Within revPBE, tetragonal AuPt [P4/mmm] (under biaxial strain of -0.5% in the (110) plane) is found to have a volume per atom of 17.1 Å³ per atom. Within GFN1-xTB (tight binding), tetragonal NiCoSi<sub>4</sub> [P4/mmm] (under biaxial strain of -1.5% in the (001) plane) is found to have a volume per atom of 14.1 Å³ per atom.